Within r²SCAN+rVV10, Ba<sub>5</sub>Sb<sub>2</sub>O<sub>2</sub> (P4/mmm, #123) is found to have an average Ba vibrational frequency ω<sub>av</sub> of 80 cm⁻¹, an average Sb vibrational frequency ω<sub>av</sub> of 83 cm⁻¹ and an average O vibrational frequency ω<sub>av</sub> of 250 cm⁻¹.
Within r2SCAN, ZnSb2O4 (P42/mbc) is found to have an average Zn vibrational frequency ω<sub>av</sub> of 174 cm⁻¹, an average Sb vibrational frequency ω<sub>av</sub> of 162 cm⁻¹ and an average O vibrational frequency ω<sub>av</sub> of 411 cm⁻¹.